DFT results

With r²SCAN+rVV10, we obtain for w-AlN:Lu with Lu at 33.3% of cation sites (biaxially strained (+3%) (0001) film, single Al₃₂Lu₁₆N₄₈ SQS, coherent polarization reversal through the layered hexagonal phase) (remark: not checked against measurements) a switching barrier of 154.6 meV per formula unit, an energy of the reversed state relative to the start, with the dopants left in place of 1.4 meV per formula unit and a spontaneous polarization (half the charge switched along c) of 90.0 μC/cm².